DFT results

According to rev-vdW-DF2, atomic phosphorus adsorbed as a layer on Mo(110) (cell cross-section 1.12 nm^2) (remark: at best metastable in rev-vdW-DF2) has a WF at 16.9 per nm² of 4.60 eV and a Δq<sub>Bader</sub> per adsorbate (mean, negative for electron gain) at 16.9 nm⁻² of -0.26 e.
At the RPBE//r2SCAN+rVV10 level, O-covered W(110) at a coverage of 3.5 O atoms/nm², starting from the clean surface (0.85 nm^2 surface supercell) (remark: r2SCAN+rVV10 missed its lab check on level shifts) shows a WF of 4.58 eV and a Φ(modified) − Φ(unmodified) of -0.07 eV.
At the r2SCAN+rVV10 level, a pseudomorphic Cu film on Ir(110) (θ = 2 ML) shows a WF of 4.11 eV, a nearest-neighbour distance between first-layer atoms and substrate Ir atoms of 2.66 Å, a Bader atomic charge averaged over the first layer of 0.16 e, an absolute Hirshfeld spin moment per atom of the top layer of 0.00 μB and a top-layer ε<sub>d</sub> relative to E<sub>F</sub> of -2.33 eV.
According to RPBE//r2SCAN+rVV10, Cl-covered Pd(110) at a coverage of 9.3 Cl atoms/nm², starting from the clean surface (0.86 nm^2 surface supercell) (remark: a rebuilt layer, which a real surface needn't reach; its electronic state is in doubt; r2SCAN+rVV10 missed its lab check on level shifts; r2SCAN+rVV10's magnetism here may be an artefact) has a WF of 5.78 eV and a Φ(modified) − Φ(unmodified) of 1.23 eV.
According to RPBE on rescaled r2SCAN geometries, a freestanding (110) thin film (t = 0.82 nm) of ruthenium monosilicide (Pm-3m) (4-atomic-layer-thick film) (remark: this method missed its lab check on elements' work functions) has a work function Φ of 4.77 eV.
According to r2SCAN+rVV10, pseudomorphic Os on TiN(111), with a full layer of O in the places of the next N (1 monolayer) (remark: an idealized termination) has a WF of 4.97 eV, a nearest-neighbour distance between first-layer atoms and substrate O atoms of 1.96 Å, a Bader atomic charge averaged over the first layer of 0.27 e, an absolute Hirshfeld spin moment per atom of the top layer of 1.05 μB and a top-layer ε<sub>d</sub> relative to E<sub>F</sub> of -1.15 eV.
At the rev-vdW-DF2 level, adsorbed N(CH<sub>3</sub>)<sub>2</sub> on Si-terminated IrSi(011), with lattice axes ordered b < a < c (cell cross-section 1.57 nm^2) (remark: a forced packing, past saturation) shows a WF at 5.7 per nm² of 3.67 eV and a Δq<sub>Bader</sub> per adsorbate (mean, negative for electron gain) at 5.7 nm⁻² of -0.66 e.
At the r2SCAN+rVV10 level, H-covered Al(100) at a coverage of 3.1 H atoms/nm², starting from the clean surface (1.27 nm^2 surface supercell) (remark: this method missed its lab check on level shifts) shows a WF of 4.36 eV and a Φ(modified) − Φ(unmodified) of -0.06 eV.
According to RPBE on rescaled PBEsol geometries, a freestanding (110) thin film (t = 4.99 nm) of cobalt monoaluminide (Pm-3m) (25-atomic-layer-thick film) (remark: this method missed its lab check on elements' work functions) has a work function Φ of 4.72 eV.
At the rev-vdW-DF2 level, an adlayer of N(CH<sub>3</sub>)<sub>2</sub> on the Si-terminated (110) surface of Mo<sub>5</sub>Si<sub>3</sub> (cell cross-section 1.01 nm^2) (remark: the surface itself rearranges; a forced packing, past saturation) shows a WF at 8.0 per nm² of 3.09 eV and a Δq<sub>Bader</sub> per adsorbate (mean, negative for electron gain) at 8.0 nm⁻² of -0.61 e.
According to rev-vdW-DF2, an adlayer of atomic Si on Si-terminated ZrSi2(021) (axes c < a < b) (cell cross-section 0.92 nm^2) has a WF at 15.3 per nm² of 4.74 eV, a Δq<sub>Bader</sub> per adsorbate (mean, negative for electron gain) at 15.3 nm⁻² of -0.07 e, a WF at 16.4 per nm² of 4.73 eV, a Δq<sub>Bader</sub> per adsorbate (mean, negative for electron gain) at 16.4 nm⁻² of -0.07 e, a WF at 17.5 per nm² of 4.47 eV and a Δq<sub>Bader</sub> per adsorbate (mean, negative for electron gain) at 17.5 nm⁻² of -0.05 e.
According to DFT (r2SCAN), a free-standing 1.77 nm thick (110) film of Ir (Fm-3m) (13 atomic layers) (remark: this method missed its lab check on elements' work functions) has a work function Φ of 4.93 eV.